First-principles data

LC-ωPBE-D3(BJ)/SMD//B3LYP-D4 predicts that the wet-etch step in which water, helped by H2SO4, breaks the Si-O bond of Si(OH)3-OH in aqueous solution (extra explicit H2O: 3, etchant: 1 mol/L, preassociated, mechanism: associative, path: alternative to lowest found) (remark: this method missed its lab check) has a Gibbs energy barrier at 25 °C (largest rise from the reactants or any minimum reached first) of 63.8 kJ/mol.
PBE0-D3(BJ)/SMD//B3LYP-D4 gives the aqueous cleavage of the Si-Sb bond of SiH2(OH)-SbH2 (a cluster model of antimony-doped silicon) by F⁻ with NH4⁺ (1 M pre-complexed etchant, +3 explicit H2O, associative route) (remark: this method missed its lab check; the vibrations don't confirm a saddle) a Gibbs energy barrier at 25 °C (largest rise from the reactants or any minimum reached first) of 41.6 kJ/mol and a log10 of the Eyring rate per bond in s⁻¹ (25 °C, 1 mol/L of preassociated etchant) of 5.5.
ωB97M-V/SMD//B3LYP-D4 gives Si–Ge bond cleavage in Si(SiH3)2(OH)-GeH3 (a cluster model of SiGe) by F⁻ in aqueous solution (associative attack at 1 molar etchant, with 3 more water molecules included explicitly) (remark: this method missed its lab check; a lower path may exist; ωB97M-V's barriers for Ge and SiGe are far above those from measured etch rates) a Gibbs energy barrier at 25 °C (largest rise from the reactants or any minimum reached first) of 46.0 kJ/mol, a log10 of the Eyring rate per bond in s⁻¹ (25 °C, 1 mol/L of etchant) of 4.7 and a log10 of the second-order Eyring rate constant per bond in L mol⁻¹ s⁻¹ (25 °C, dilute limit) of 4.7.
LC-ωPBE-D3(BJ)/SMD//B3LYP-D4 predicts that HF2⁻ attack on a Si(OSiH3)F2-OSiH3 cluster representing SiO2 with Si–O bond rupture in aqueous medium (1 supplementary explicit water, [etchant] 1 mol/L, associative route offered as an alternative to the lowest one found) (remark: this method missed its lab check; with so few waters the barrier may be far off) has a Gibbs energy barrier at 25 °C (largest rise from the reactants or any minimum reached first) of 47.8 kJ/mol.
ωB97M-V/SMD//B3LYP-D4 gives H3PO4-facilitated water attack on cluster-modeled SiGe (Si(GeH3)3-GeH3) with Si-Ge bond rupture in an aqueous medium (reactants plus 3 explicit H2O, etchant conc. 1 M, direct non-adduct route) (remark: this method missed its lab check; rough, as its top isn't a saddle; ωB97M-V's barriers for Ge and SiGe are far above those from measured etch rates) a Gibbs energy barrier at 25 °C (largest rise from the reactants or any minimum reached first) of 139.2 kJ/mol, a log10 of the Eyring rate per bond in s⁻¹ (25 °C, 1 mol/L of etchant) of -11.6 and a log10 of the second-order Eyring rate constant per bond in L mol⁻¹ s⁻¹ (25 °C, dilute limit) of -11.6.
r2SCAN-D4/SMD//B3LYP-D4 gives the aqueous cleavage of the Ti-N bond of TiF3-NHTi(OH)3 (a cluster model of the oxidised surface of a nitride of Ti) by acid hydrolysis with H3O⁺ (3 further explicit waters, etchant at 1 mol/L, hydrolysis) (remark: this method missed its lab check; the metal has fewer neighbors than in many solids, so may react far more easily than its film; the metal may hold too few waters; ωB97M-V's barriers on metals are below measured ones; forms with a further bridge, which can be much lower, were left out) a Gibbs energy barrier at 25 °C (largest rise from the reactants or any minimum reached first) of 31.0 kJ/mol and a log10 of the Eyring rate per bond in s⁻¹ (25 °C, 1 mol/L of etchant) of 7.4.
PBE0-D3(BJ)/SMD//B3LYP-D4 predicts that H3O⁺-assisted cleavage of the Si–N bond by HF in water for the SiF3-N(CH3)SiH3 cluster model of SiCN (1 M pre-complexed etchant, +3 explicit H2O, associative route) (remark: this method missed its lab check; rough, as its top isn't a saddle; ωB97M-V's Si-N barriers are far below those from measured etch rates) has a Gibbs energy barrier at 25 °C (largest rise from the reactants or any minimum reached first, even off the path) of 56.1 kJ/mol and a log10 of the Eyring rate per bond in s⁻¹ (25 °C, 1 mol/L of preassociated etchant) of 3.0.
PBE0-D3(BJ)/SMD//B3LYP-D4 predicts that hydrolytic Si–N scission mediated by aqueous H3PO4 in a SiF3-NHSi(OH)3 cluster representing silicon nitride (3 extra explicit H2O, [etchant] = 1 M, associative alternative to the lowest pathway found) (remark: this method missed its lab check; ωB97M-V's Si-N barriers are far below those from measured etch rates) has a Gibbs energy barrier at 25 °C (largest rise from the reactants or any minimum reached first) of 53.2 kJ/mol.
r2SCAN-D4/SMD//B3LYP-D4 gives aq. Br2 oxidation of GaCl2(H2O)-NH2 (Ga-N bond, GaN cluster model) (extra explicit H2O: 3, etchant: 1 mol/L, reaction type: multistep oxidation) (remark: this method missed its lab check; a lower path may exist; rough, as its top isn't a saddle; the metal has fewer neighbors than in many solids, so may react far more easily than its film; the metal may hold too few waters; ωB97M-V's barriers on metals are below measured ones) a Gibbs energy barrier at 25 °C (largest rise from the reactants or any minimum reached first) of 91.0 kJ/mol and a log10 of the Eyring rate per bond in s⁻¹ (25 °C, 1 mol/L of etchant) of -3.1.
ωB97M-V/SMD//B3LYP-D4 predicts that the aqueous cleavage of the Si-O bond of Si-OH at a bridgehead of the cage Si(OSiH2O)3SiH (a cluster model of SiO2) by acid hydrolysis with H3O⁺ (associative attack at 1 molar etchant, with 3 more water molecules included explicitly) (remark: this method missed its lab check; probably too high, as the hydronium must stay beside the bond) has a Gibbs energy barrier at 25 °C (largest rise from the reactants or any minimum reached first) of 83.5 kJ/mol, a log10 of the Eyring rate per bond in s⁻¹ (25 °C, 1 mol/L of etchant) of -1.8 and a log10 of the second-order Eyring rate constant per bond in L mol⁻¹ s⁻¹ (25 °C, dilute limit) of -1.8.
PBE0-D3(BJ)/SMD//B3LYP-D4 predicts that Si-C bond cleavage of the Si(OH)3-CF3 cluster by the OH⁻ anion in aqueous solution (pristine or plasma-exposed low-k film model) (associative attack at 1 molar etchant, with 3 more water molecules included explicitly) (remark: this method missed its lab check) has a Gibbs energy barrier at 25 °C (largest rise from the reactants or any minimum reached first) of 54.0 kJ/mol and a log10 of the Eyring rate per bond in s⁻¹ (25 °C, 1 mol/L of etchant) of 3.3.
ωB97M-V/C-PCM//B3LYP-D4 gives aqueous-phase Si–C bond cleavage by H2O in a Si(OH)3-CH3 cluster model of low-k organosilicate glass (1 additional explicit water molecule(s), neat water, direct mechanism without adduct) (remark: this method missed its lab check) a Gibbs energy barrier at 25 °C (largest rise from the reactants or any minimum reached first) of 207.0 kJ/mol and a log10 of the Eyring rate per bond in s⁻¹ (25 °C, in pure water) of -23.5.
ωB97M-V/SMD//B3LYP-D4 gives the Si–N bond-breaking reaction between HF2⁻ and a cluster mimicking silicon nitride (Si(NH2)2(OH)-NHSiH3) under aqueous conditions (associative attack at 1 molar etchant, with 2 more water molecules included explicitly) (remark: this method missed its lab check; probably overstates the barrier, as another protonated group would leave first; ωB97M-V's Si-N barriers are far below those from measured etch rates) a Gibbs energy barrier at 25 °C (largest rise from the reactants or any minimum reached first) of 70.3 kJ/mol and a log10 of the Eyring rate per bond in s⁻¹ (25 °C, 1 mol/L of etchant) of 0.5.
ωB97M-V/C-PCM//B3LYP-D4 gives the aqueous cleavage of the Si-N bond of Si(OPO(OH)2)(OH)2-NHSiH3 (a cluster model of nitride in phosphoric acid) by H2PO4⁻ (3 further explicit waters, etchant at 1 mol/L, associative path) (remark: this method missed its lab check; ωB97M-V's Si-N barriers are far below those from measured etch rates) a Gibbs energy barrier at 25 °C (largest rise from the reactants or any minimum reached first) of 39.6 kJ/mol and a log10 of the Eyring rate per bond in s⁻¹ (25 °C, 1 mol/L of etchant) of 5.9.
LC-ωPBE-D3(BJ)/SMD//B3LYP-D4 gives hydrolytic cleavage of the gallium–nitrogen bond of the GaN model compound GaF2(H2O)-NHGa(OH)2(H2O) by H2O in an aqueous medium (hydrolyzed in pure water, 3 more waters included explicitly) (remark: this method missed its lab check; the metal has fewer neighbors than in many solids, so may react far more easily than its film; the metal may hold too few waters; ωB97M-V's barriers on metals are below measured ones; forms with a further bridge, which can be much lower, were left out) a Gibbs energy barrier at 25 °C (largest rise from the reactants or any minimum reached first) of 57.2 kJ/mol and a log10 of the Eyring rate per bond in s⁻¹ (25 °C, in pure water) of 2.8.
ωB97M-V/SMD//B3LYP-D4 predicts that the solution-phase oxidation by ClO⁻ of the Ge–Si linkage in GeH(OH)2–SiH3 (a cluster mimicking SiGe, with water as solvent) (extra explicit H2O: 3, etchant: 1 mol/L, reaction type: multistep oxidation) (remark: this method missed its lab check; only the oxidant's O transfer was searched, and its Cl transfer may be much faster; ωB97M-V's barriers for Ge and SiGe are far above those from measured etch rates) has a Gibbs energy barrier at 25 °C (largest rise from the reactants or any minimum reached first) of 50.5 kJ/mol, a log10 of the Eyring rate per bond in s⁻¹ (25 °C, 1 mol/L of etchant) of 3.9 and a log10 of the second-order Eyring rate constant per bond in L mol⁻¹ s⁻¹ (25 °C, dilute limit) of 3.9.
r2SCAN-D4/SMD//B3LYP-D4 gives the aqueous cleavage of the Si-O bond of SiF3-OAl(OH)3⁻ (a cluster model of a silicate of Al) by water (microsolvated by 3 additional waters, in pure water, associative channel, not the lowest located) (remark: this method missed its lab check; the metal has fewer neighbors than in many solids, so may react far more easily than its film; the metal may hold too few waters; forms with a further bridge, which can be much lower, were left out) a Gibbs energy barrier at 25 °C (largest rise from the reactants or any minimum reached first) of 44.2 kJ/mol.
ωB97M-V/C-PCM//B3LYP-D4 gives Si-Si oxidation in the SiH2(SiH3)-SiH3 silicon cluster model by H2O2(aq) (2 additional explicit water molecules, 1 M etchant, stepwise oxidation, alternative to the lowest pathway found) (remark: this method missed its lab check; a structure keeps a stray imaginary mode) a Gibbs energy barrier at 25 °C (largest rise from the reactants or any minimum reached first) of 129.2 kJ/mol.
ωB97M-V/C-PCM//B3LYP-D4 predicts that the aqueous cleavage of the Si-O bond of Si(OH)3-OSiH3 (a cluster model of SiO2) by H3PO4 (2 further explicit waters, etchant at 1 mol/L, associative path) (remark: this method missed its lab check) has a Gibbs energy barrier at 25 °C (largest rise from the reactants or any minimum reached first) of 70.4 kJ/mol and a log10 of the Eyring rate per bond in s⁻¹ (25 °C, 1 mol/L of etchant) of 0.5.
LC-ωPBE-D3(BJ)/SMD//B3LYP-D4 gives the aqueous cleavage of the Ge-Si bond of GeH(SiH3)2-SiH3 (a cluster model of SiGe) by OH⁻ with N(CH3)4⁺ (3 further explicit waters, etchant at 1 mol/L, its parts already together, direct path with no adduct) (remark: this method missed its lab check; ωB97M-V's barriers for Ge and SiGe are far above those from measured etch rates) a Gibbs energy barrier at 25 °C (largest rise from the reactants or any minimum reached first) of 127.9 kJ/mol and a log10 of the Eyring rate per bond in s⁻¹ (25 °C, 1 mol/L of preassociated etchant) of -9.6.
PBE0-D3(BJ)/SMD//B3LYP-D4 predicts that the reaction of HF with In(OH)F(H2O)–OIn(OH)2(H2O) (model compound for In2O3) that cleaves the In–O linkage in aqueous solution (plus 3 explicit H2O, etchant conc. 1 M, route beginning with attachment of the incoming group to the metal) (remark: this method missed its lab check; the metal has fewer neighbors than in many solids, so may react far more easily than its film; the metal may hold too few waters; ωB97M-V's barriers on metals are below measured ones; forms with a further bridge, which can be much lower, were left out) has a Gibbs energy barrier at 25 °C (largest rise from the reactants or any minimum reached first) of 42.5 kJ/mol and a log10 of the Eyring rate per bond in s⁻¹ (25 °C, 1 mol/L of etchant) of 5.3.
ωB97M-V/SMD//B3LYP-D4 predicts that the aqueous cleavage of the Si-C bond of Si(OH)2F-CH2SiH3 (a cluster model of SiC or SiCO) by two HF (3 further explicit waters, etchant at 1 mol/L, its parts already together, an alternative to the lowest path found, associative path) (remark: this method missed its lab check) has a Gibbs energy barrier at 25 °C (largest rise from the reactants or any minimum reached first) of 153.0 kJ/mol.
ωB97M-V/SMD//B3LYP-D4 predicts that the Sc-O bond-breaking reaction in aqueous etching of Sc silicate by the F⁻ ion (cluster model Sc(OH)2(H2O)-OSi(OH)3) (extra explicit H2O: 3, etchant: 1 mol/L, path: alternative to lowest found, mechanism: metal binds incoming group first) (remark: this method missed its lab check; the metal has fewer neighbors than in many solids, so may react far more easily than its film; the metal may hold too few waters; ωB97M-V's barriers on metals are below measured ones; forms with a further bridge, which can be much lower, were left out) has a Gibbs energy barrier at 25 °C (largest rise from the reactants or any minimum reached first) of 54.0 kJ/mol.
ωB97M-V/C-PCM//B3LYP-D4 gives the reaction of H3PO4 with GeH(SiH3)2–OH (model compound for SiGe) that cleaves the Ge–O linkage in aqueous solution (associative attack at 1 molar etchant, with 3 more water molecules included explicitly) (remark: this method missed its lab check) a Gibbs energy barrier at 25 °C (largest rise from the reactants or any minimum reached first) of 45.3 kJ/mol and a log10 of the Eyring rate per bond in s⁻¹ (25 °C, 1 mol/L of etchant) of 4.9.